First-principles data

## CaMn2O4-type trimanganese tetraoxide
r2SCAN+U and HSE06 results
highest polar longitudinal frequency: 706 cm-1

## Zn5In2S8 (I-4m2, no. 119)
r2SCAN results
highest polar longitudinal frequency: 354 cm-1

## Nd2NiO4 (P42/ncm)
r2SCAN+U and HSE06 results
highest polar longitudinal frequency: 696 cm-1

## InPS4 (I-4, no. 82)
r2SCAN results
highest polar longitudinal frequency: 576 cm-1

## Mg2FeNbO6 (R3)
r2SCAN+U and HSE06 results
highest polar longitudinal frequency: 801 cm-1

## BiAlTeO6 (P312, no. 149)
r2SCAN results
highest polar longitudinal frequency: 756 cm-1

## CaCoTeO6 (C2)
r2SCAN+U and HSE06 results
highest polar longitudinal frequency: 744 cm-1

## Sr4Bi2O (I4mm, no. 107)
r2SCAN and r2SCAN+rVV10 results
highest polar longitudinal frequency: 325 cm-1

## Cs2MnP2Se6 (P21/c, no. 14)
r2SCAN+rVV10 and PBEsol+U results
highest polar longitudinal frequency: 491 cm-1

## LaSnF7 (P21/c)
r2SCAN results
highest polar longitudinal frequency: 632 cm-1

## ZnBeS2 (Pna21)
r2SCAN results
highest polar longitudinal frequency: 605 cm-1

## K2Zn4Mn2Si4O15 (Imm2, no. 44)
r2SCAN+U and HSE06 results
highest polar longitudinal frequency: 1097 cm-1

## As2Se2S (C2/m)
r2SCAN and r2SCAN+rVV10 results
highest polar longitudinal frequency: 351 cm-1

## Ca(BF4)2 (C2/m)
r2SCAN results
highest polar longitudinal frequency: 1284 cm-1

## Rb2U3O8(TeO3)2 (P-1)
r2SCAN results
highest polar longitudinal frequency: 909 cm-1

## Cu2FeSnS4 (P-42m)
r2SCAN+U and PBEsol+U results
highest polar longitudinal frequency: 344 cm-1

## CaLaAl3O7 (P21)
r2SCAN results
highest polar longitudinal frequency: 922 cm-1

## Bi3O2S3 (I4/mmm)
r2SCAN and r2SCAN+rVV10 results
remark: has imaginary modes
highest polar longitudinal frequency: 509 cm-1

## ZnC4O4·2H2O (C2/c, no. 15)
r2SCAN results
highest polar longitudinal frequency: 3564 cm-1

## SrLaMnTaO6 (Pc, no. 7)
r2SCAN+U and HSE06 results
highest polar longitudinal frequency: 759 cm-1

## potassium ditungstate (P21/c, no. 14)
r2SCAN results
highest polar longitudinal frequency: 927 cm-1

## post-perovskite CaPtO3
r2SCAN results
highest polar longitudinal frequency: 694 cm-1

## C4H8Br2CdN8 (P21/c, no. 14)
r2SCAN and r2SCAN+rVV10 results
highest polar longitudinal frequency: 3616 cm-1

## BaPdTe (I41md)
r2SCAN and r2SCAN+rVV10 results
highest polar longitudinal frequency: 162 cm-1